We ran HSE03 on NbV2Ga2(0 0 1) (#12) (9.7 Å thin film) and found that its magnetic moment per atom is 0.62 μ_B/atom. When a Cl atom occupying an O lattice site (Cl_O) (next to 1 Cr and 2 Sc) in Sc2IrCrO8 (#65) (6.25% Cl doping) is calculated with hybrid DFT (HSE06), the total spin magnetic moment of the cell is 6.996 μ_B and the largest on-site spin moment is 2.057 μ_B.